{"formula": "bare W(110)", "case": "H2O adsorbed on a full inhibitor layer of isopropanol (bound by iPrOH → C3H7O* + ½ H2; 4.0 per nm²), 1.48 nm² cell, gas at 10 Pa", "xc": "transition-state theory on rev-vdW-DF2//r2SCAN+rVV10", "remark": "r2SCAN+rVV10 missed its lab check on layers' densities and losses; includes a rearrangement of the surface", "log10 of the equilibrium fractional coverage by the intact molecule, ignoring reactions (250 °C)": -8.3}